First-principles data

orthorhombic NbMo$_3$S$_8$ (space group #25), neutral sulfur vacancy (site 4 of 4), 24-atom supercell, elemental reference states; PBE+D3(BJ); defect formation enthalpy ΔH$_f$: 3.46 eV
rhombohedral YCl (space group #166); PET-MAD-S 1.6 (machine-learned potential) (remark: doubtful: it includes the strain energy of another functional's geometry); E$_{form}$: -1.71 eV per atom
hexagonal ordered W$_{0.5}$Mo$_{0.5}$Se$_2$ (space group #187), neutral molybdenum-on-selenium antisite defect (next to 3 W), 24-atom supercell, elemental reference states; MACE-MPA-0 (machine-learned potential) (remark: doubtful: it includes the strain energy of another functional's geometry); defect formation enthalpy ΔH$_f$: 4.14 eV
tetragonal TiVFe$_2$(110) surface (space group #123), film thickness 8.1 Å; DFT-PBE (remark: doubtful: it includes the strain energy of another functional's geometry); surface formation energy: 2.33 J m-2
orthorhombic IrRh$_2$Al$_3$ (space group #65), neutral carbon at an interstitial site, 24 atoms/cell; DFT-r2SCAN (remark: doubtful); density of states within about 0.4 eV of the Fermi energy: 0.363 states/eV per atom
tetragonal MoGeSi(110) surface (space group #107), film thickness 6.9 Å; MACE-MPA-0 (machine-learned potential); surface formation energy: 1.59 J m-2
orthorhombic ordered In$_{0.4}$Al$_{0.6}$As (space group #44); DFT-PBEsol; harmonic average of the effective mass of holes over crystal directions: 0.358 m_0; Hill-averaged shear modulus G$_H$: 33.82 GPa; modulus of elasticity (Hill average): 86.48 GPa; Γ-point frequency of the computational cell's topmost phonon branch: 355.5 cm⁻¹; Hill-averaged Poisson ratio: 0.278; Vickers hardness predicted by an empirical model: 5.107 GPa
trigonal ordered Ga$_{0.75}$Al$_{0.25}$As (space group #156), neutral arsenic vacancy (site 4 of 4), 32 atoms/cell; rSCAN (remark: doubtful: the moment doesn't fit the electron count, so bands are partly filled on this k-mesh); calculated energy gap between occupied and unoccupied states: 0.000 eV
Hf3ZrSe8 (space group C2/m); PBE0@PBE; calculated band gap E$_g$: 1.86 eV
InGa4As5 (space group R3m), (11-20) surface, 8.1 Å film; PET-OMat-S (machine-learned potential); surface formation energy: 0.49 J m-2
orthorhombic HfTiGe$_2$Si$_2$(110) surface (space group #22), film thickness 6.5 Å; DFT-PBE; density of states within about 0.2 eV of the Fermi energy: 0.442 states/eV per atom
orthorhombic CdSn$_5$O$_6$ (space group #25), neutral oxygen vacancy (site 4 of 4), 24 atoms/cell; optB86b-vdW; density of states within about 0.4 eV of the Fermi energy: 0.136 states/eV per atom